First-principles data

Within DFT (r2SCAN), Cs4Cu4TeSe3 (space group Cm) is found to have a cell volume per atom of 38.2 Å3/atom.
YScIn2N4 (space group C2/m) (+1.2% biaxial strain in the (001) plane) was studied in MACE-MPA-0 (machine-learned potential), where its cell volume per atom equals 13.3 Å3/atom.
Within PET-OMat-S+D3(BJ) (machine-learned potential), MgSc2GeN4 (space group I-42m) is found to have a cell volume per atom of 13.2 Å3/atom.
Within PET-MAD-S 1.6 (machine-learned potential), NbVAl2 (space group I4/mmm) is found to have a cell volume per atom of 15.4 Å3/atom.